Simulation summary

compound; symmetry; method; volume [Å³/atom]
orthorhombic CuCr2Mn2O8; Cmce; PBE+U; 11